First-principles data

gaseous Mn(OH)2⁺, quintet, cation of: dihydroxomanganese by ωB97X-D3(BJ) -> ZPE 0.693 eV, lowest harmonic vibrational frequency 156 cm-1, highest harmonic vibrational frequency 3839 cm-1
gaseous ReO2F2⁺, singlet, cation of: difluorodioxorhenium by ωB97X-D3(BJ) -> ZPE 0.332 eV, lowest harmonic vibrational frequency 201 cm-1, highest harmonic vibrational frequency 1176 cm-1
gaseous GeH3(OMe), name: methoxygermane by ωB97X-D3(BJ) -> ZPE 1.790 eV
gaseous AlH(OiPr), name: hydrido(isopropoxo)aluminium by ωB97X-D3(BJ) -> ZPE 2.844 eV
gaseous HfCp(NH2)⁺, doublet, cation of: amido(cyclopentadienyl)hafnium by ωB97X-D3(BJ) -> ZPE 2.974 eV
gaseous Cu(PMe3)⁻, singlet, in loosely held pieces, anion of: (trimethylphosphine)copper by ωB97X-D3(BJ) -> ZPE 3.096 eV
gaseous IrH(PF3)⁻, doublet, anion of: hydrido(trifluorophosphine)iridium by ωB97X-D3(BJ) -> ZPE 0.437 eV, lowest harmonic vibrational frequency 122 cm-1, highest harmonic vibrational frequency 1771 cm-1
gaseous In(O)H, name: hydridooxoindium by ωB97X-D3(BJ) -> ZPE 0.238 eV
gaseous BMe2⁺, singlet, cation of: dimethylboron by ωB97X-D3(BJ) -> ZPE 2.018 eV
gaseous CoF(CO)2, name: dicarbonylfluorocobalt by ωB97X-D3(BJ) -> ZPE 0.458 eV, lowest harmonic vibrational frequency 62 cm-1, highest harmonic vibrational frequency 2224 cm-1
gaseous Nb(NMe2)4⁺, singlet, cation of: tetrakis(dimethylamido)niobium by ωB97X-D3(BJ) -> ZPE 9.003 eV
gaseous SbEt2⁻, singlet, anion of: diethylantimony by ωB97X-D3(BJ) -> ZPE 3.516 eV
gaseous MoCl5(OH), name: pentachloro(hydroxo)molybdenum by ωB97X-D3(BJ) -> ZPE 0.567 eV, lowest harmonic vibrational frequency 64 cm-1, highest harmonic vibrational frequency 3796 cm-1
gaseous NF, name: nitrogen monofluoride by ωB97X-D3(BJ) -> ZPE 0.075 eV, ω_harm 1208 cm-1
gaseous CoEt(CO)3⁻, doublet, rearranged, anion of: tricarbonyl(ethyl)cobalt by ωB97X-D3(BJ) -> ZPE 2.412 eV
gaseous SiH(OEt)2, name: diethoxohydridosilicon by ωB97X-D3(BJ) -> ZPE 4.099 eV
gaseous Y(OMe)3⁺, doublet, cation of: trimethoxoyttrium by ωB97X-D3(BJ) -> ZPE 3.299 eV
gaseous SeBr4, name: selenium tetrabromide by ωB97X-D3(BJ) -> ZPE 0.099 eV, lowest harmonic vibrational frequency 60 cm-1, highest harmonic vibrational frequency 326 cm-1
gaseous Bi(SH)3⁻, doublet, anion of: tris(sulfanyl)bismuth by ωB97X-D3(BJ) -> ZPE 0.707 eV, lowest harmonic vibrational frequency 36 cm-1, highest harmonic vibrational frequency 2752 cm-1
gaseous AlCl(NHtBu)⁺, singlet, rearranged, cation of: (tert-butylamido)chloroaluminium by ωB97X-D3(BJ) -> ZPE 3.824 eV
gaseous SnF4⁻, doublet, anion of: tin tetrafluoride by ωB97X-D3(BJ) -> ZPE 0.175 eV, lowest harmonic vibrational frequency 87 cm-1, highest harmonic vibrational frequency 566 cm-1
gaseous LiH, name: lithium hydride by ωB97X-D3(BJ) -> ZPE 0.089 eV, ω_harm 1431 cm-1
gaseous TeMe2⁺, doublet, cation of: dimethyltellurium by ωB97X-D3(BJ) -> ZPE 1.999 eV
gaseous NiCl2(C2H4), name: dichloro(ethylene)nickel by ωB97X-D3(BJ) -> ZPE 1.531 eV